DFT results

Task: estimate the r2SCAN result for tetragonal PdNiBaSb2 (space group I-4m2).
Answer: antimony 5s occupation number per atom 1.7, occupied Sb 5s band center relative to the Fermi level -9.77 eV, antimony 5p occupation number per atom 3.8 and occupied Sb 5p band center relative to the Fermi level -3.26 eV